Relaxed structures from a DFT study of the ligand transfer F* + TiCl4 → Cl* + TiFCl3, which hands Cl to a top Hf atom (originally bonded to 5 F and 3 O; already with 2 Cl in place of as many F; already 2.8 Å from its original site) on fluorinated monoclinic HfO2(-111), with 18.3 F per nm²

They can include metastable forms and reference structures, such as a clean host or a free molecule. Learned potentials proposed many of the starting structures, and made any amorphous part.

A slab (Cl3F45Hf36O48), relaxed in r2SCAN+rVV10 with the first 48 atoms held:
132
Lattice="11.8704 0 0 -4.9449 11.0328 0 0 0 30" pbc="T T F"
F 9.338 1.95 6.002
F 3.736 5.632 6
F -1.868 9.308 6
F 6.496 1.331 6.55
F 0.893 5.012 6.549
F 7.156 8.689 6.55
F 2.478 2.904 6.79
F 8.741 6.584 6.793
F 3.136 10.257 6.793
F -0.059 2.375 6.91
F 6.208 6.051 6.912
F 0.603 9.726 6.913
F 7.902 3.656 7.112
F 2.297 7.333 7.113
F -3.308 11.009 7.113
F 10.588 0.273 7.436
F 4.982 3.952 7.436
F -0.624 7.63 7.437
O 4.238 0.622 7.831
Hf 9.644 2.478 7.787
O -1.368 4.301 7.831
Hf 4.039 6.155 7.787
O 4.898 7.978 7.832
Hf -1.566 9.832 7.787
Hf 6.326 0.195 8.047
Hf 0.721 3.875 8.045
Hf 6.986 7.552 8.046
Hf 3.796 2.488 8.232
Hf -1.809 6.166 8.234
Hf 4.457 9.844 8.233
F 8.348 0.873 8.5
F 2.743 4.551 8.499
F -2.862 8.229 8.502
Hf 0.484 0.349 8.714
Hf 6.749 4.027 8.713
Hf 1.143 7.705 8.713
F 1.806 2.053 8.871
O 5.873 2.157 8.941
F 8.072 5.729 8.873
O 0.267 5.835 8.941
F 2.467 9.407 8.875
O 6.533 9.512 8.942
O -0.677 2.062 9.205
O 5.588 5.74 9.205
O -0.017 9.419 9.206
O 8.494 3.226 9.455
O 2.889 6.904 9.455
O -2.716 10.583 9.456
O 3.8 2.906 10.185
O -1.797 6.59 10.172
O 4.481 10.301 10.171
O 6.598 0.217 10.501
O 0.987 3.832 10.47
O 7.277 7.559 10.481
O 0.22 0.265 10.801
O 6.483 3.934 10.823
O 0.866 7.626 10.804
Hf 5.498 1.984 11.11
Hf -0.085 5.646 11.097
Hf 6.126 9.335 11.121
Hf -0.283 2.3 11.243
O 4.871 7.757 11.193
O 4.201 0.425 11.307
O -1.381 4.095 11.312
Hf 5.987 5.995 11.282
Hf 0.389 9.672 11.286
Hf 8.534 3.515 11.533
Hf 2.921 7.12 11.483
Hf -2.676 10.847 11.495
O 9.65 1.709 11.578
O 4.06 5.335 11.567
O -1.573 9.061 11.575
Hf -2.853 7.463 11.713
Hf 8.401 0.116 11.755
Hf 2.733 3.795 11.77
O 8.012 5.571 12.036
O 2.448 9.21 11.955
O 1.738 1.829 12.082
O 1.661 5.578 12.199
O 7.25 1.909 12.345
O -3.959 9.277 12.296
O -1.138 6.558 12.64
O 4.383 2.806 12.679
O 5.107 10.168 12.681
F -0.268 2.563 13.319
O 0.497 9.953 13.333
O 6.001 6.361 13.35
O 3.404 7.459 13.507
O 8.651 3.737 13.595
O -2.301 10.95 13.8
O -3.214 7.303 13.888
O 3.061 11.014 13.91
O 2.335 3.655 13.983
F 6.215 3.876 14.042
Hf 2.254 9.135 14.041
F 0.937 7.429 14.088
Hf 7.728 5.433 14.213
O 0.227 0.029 14.315
Hf 1.36 1.692 14.256
F 0.042 5.009 14.326
F 5.562 1.377 14.547
Hf 7.848 2.078 14.511
Hf -3.511 9.314 14.478
Hf 4.331 3.279 14.631
Hf -1.101 6.85 14.603
F 6.314 8.625 14.67
Hf 4.832 7.049 14.836
Hf 5.208 10.818 14.777
O 9.647 1.636 14.932
O -1.449 8.798 14.934
O 4.019 5.218 14.964
Hf -0.573 10.641 14.989
Hf 1.869 5.46 15.141
F 4.005 9.071 15.312
F 3.225 1.683 15.379
F -2.435 5.618 15.491
F 1.221 9.712 15.707
F 6.55 6.221 15.768
F 0.639 2.321 15.879
F 7.691 3.809 15.895
F 2.837 7.092 15.961
F 0.227 6.492 16.164
F 7.258 1.462 16.392
F -3.653 9.41 16.358
F 5.225 3.144 16.458
F 5.574 10.52 16.614
F 2.019 4.431 16.683
F -0.845 10.801 16.849
Hf 6.912 3.001 17.852
Cl 9.109 2.853 18.558
Cl 6.308 5.118 18.623
Cl 5.777 1.568 19.249
